Calculated properties

rev-vdW-DF2 run on SiH4* → SiH3* + H* on Mo(110) already carrying 10.7 × 10¹⁴ F adatoms/cm², surface cell area 1.12 nm² (remark: the layer has a lower arrangement that the search missed; the layer rearranges into a higher form than its reference, and a lower one may exist) finished: Si-H separation at the saddle point for the dissociating bond = 2.01 Å, absolute value of the transition-state imaginary frequency, frozen slab = 325 cm^-1, total net Bader charge of the adsorbed species in the TS geometry = -0.39 e
r2SCAN ΔSCF on r2SCAN+rVV10 geometries run on Si(111) surface with each topmost Si atom capped by one OH, Hf atom (in Cl3Hf; bonded to 3 Cl, and to 3 O of the surface) of the adsorbed product of the step O-H* + HfCl4 → O-HfCl3* + HCl, surface coverage 0.87 nm⁻² (remark: not checked against measurements; an idealized termination; the product may have lower forms; less sure for a transition metal in a compound) finished: initial-state component of the Hf 4f7/2 binding energy shift with respect to Hf coordinated by 4 Cl atoms in gaseous HfCl4 = -1.42 eV
optB86b-vdW run on an antiparallel bilayer of GaS in AbbA CbbC stacking, sites lettered from the bottom, anions in capitals (remark: not checked against measurements) finished: interlayer shear mode of rigid layers = 16.5 cm^-1, ω_LBM (rigid layers) = 29.3 cm^-1
binary-encounter-Bethe (BEB) theory on Hartree-Fock orbitals with an ωB97M-V threshold run on gaseous GaCl(OH)2, name: chlorodihydroxogallium (remark: not checked against measurements) finished: k_ion (Maxwellian electrons, kBT = 2 eV) = 8.2e-17 m³/s, k_ion (Maxwellian electrons, kBT = 3 eV) = 9.6e-16 m³/s, k_ion (Maxwellian electrons, kBT = 5 eV) = 8.1e-15 m³/s, k_ion (Maxwellian electrons, kBT = 10 eV) = 5e-14 m³/s
RPBE//rev-vdW-DF2 run on the reaction CHC(O)CF2O* → CHC(CF2)O* + O* on Cu(111) (remark: not checked against measurements) finished: ΔE_rxn (species adsorbed separately) = 1.11 eV
r2SCAN+rVV10 run on Cl-covered Ge(110), reaction GeH4(g) + Cl* → H* + GeH3Cl(g) (exchange with a surface group; the two bonds swap partners) at a surface Ge atom, 1.36 nm² cell (remark: includes the strain of a crowded layer) finished: TS distance between the H and Ge atoms that become bonded = 1.68 Å, TS distance between the Ge and Cl atoms that become bonded = 2.51 Å, R(H-Ge) in the transition-state geometry, bond broken = 1.91 Å, R(Ge-Cl) in the transition-state geometry, bond broken = 2.40 Å, lower bound on ν‡ (imaginary mode, absolute value) = 327 cm^-1
HSE06 on HSE06+D3(BJ) geometries run on a-Al2O3/1L-MoS2 heterostructure, O atom (bonded to 2 Al at 1.70 to 1.73 Å with an angle of 130°; 1.9 Å into the amorphous Al2O3 from the interface) in a stack (remark: one small model of the interface) finished: IAO atomic charge of oxygen in the electronic ground state = -0.97 e
HSE06 run on O-vacancy defect near the interface of an amorphous Al2O3 film on amorphous SiO2, a-SiO2 side, 5.9 Å from interface 2, site with 2 Si nearest neighbors (remark: one site in one model; not converged with the cell's size; this method missed its lab check) finished: U_eff (q = +1) = -2.17 eV